First-principles data

| Compound | System | Method | Electron affinity [eV] |
|---|---|---|---|
| AgBiCl4 | sheet | HSEsol | 4.4 |